DFT (PBEsol) run on α-cristobalite SiO2(101) surface with 4.9 single silanol groups per nm², band of the bend of OH bonded to Hf (mixed with the torsion of OH bonded to Si; one mode per cell) at the reacting site after the step Hf-O-H* + TiCl4 → Hf-O-TiCl3* + HCl (earlier: HfCl4 binds at O-H and loses Cl as HCl, then H2O replaces the grafted group's Cl with OH, releasing HCl (three times)), lateral cell size 1.6 nm² (remark: not checked against measurements; the product may have lower forms; rough, from few k-points) finished: IR band intensity per simulation cell (sum over both field directions parallel to the surface) = 120 km/mol